Simulation summary

At the r2SCAN+rVV10 level, a shorted BaTiO3-based FeCAP (P4mm phase, (001) orientation) with Cr(001) electrodes (17 cation planes thick, ending in TiO2, bcc Cr strained to fit the film, abrupt single-domain model, planes counted from the interface that the polarization points away from) (remark: not checked against measurements) shows a LDOS at EF (cation plane 1) of 0.46 per eV per cation, a LDOS at EF (cation plane 2) of 0.0077 per eV per cation, a LDOS at EF (cation plane 3) of 0.020 per eV per cation, a LDOS at EF (cation plane 4) of 0.00040 per eV per cation, a LDOS at EF (cation plane 5) of 0.0015 per eV per cation and a LDOS at EF (cation plane 6) of 2.2e-05 per eV per cation.